r²SCAN predicts that MgCd2SeTe2 [Immm] has an atomic volume of 25.9 Å³/atom.
PET-MAD-S 1.6 (machine-learned potential) predicts that Cu2HgSiSe2Te2 [C2] has an atomic volume of 25.4 Å³/atom.
HSE gives Rb2TiWN4 [I-4] an atomic volume of 18.6 Å³/atom.
PET-OMat-S (machine-learned potential) gives NiPdSn2 [P21/m] an atomic volume of 18.2 Å³/atom.